r²SCAN-L gives SiTe2 in I4/mcm an enthalpy of formation of 0.41 eV atom⁻¹. PET-OMat-S (machine-learned potential) gives V3Ag in Pm-3m an enthalpy of formation of 0.36 eV atom⁻¹. PBEsol predicts that ZrScFe7 in Cm has an enthalpy of formation of -0.18 eV atom⁻¹. rVV10 gives Sc2SeTe2 in R-3m an enthalpy of formation of -1.31 eV atom⁻¹. HSE06 predicts that NiAg2CuAl4 in P3m1 (remark: doubtful: it includes the strain energy of another functional's geometry) has an enthalpy of formation of -0.21 eV atom⁻¹. PET-OMat-S (machine-learned potential) gives Fe3Pd in Pmmn an enthalpy of formation of 0.09 eV atom⁻¹. optPBE-vdW predicts that CrPt6P in P4/mmm (remark: doubtful: it includes the strain energy of another functional's geometry) has an enthalpy of formation of -0.01 eV atom⁻¹. LDA gives Ta2WTiSe8 in P-6m2 (remark: doubtful: it includes the strain energy of another functional's geometry) an enthalpy of formation of -0.78 eV atom⁻¹.